Simulation summary

crystal & method & permanent dipole moment [D] \\
\hline
gaseous Ir(CO)4 & ωB97X-D3(BJ) & 0.00 \\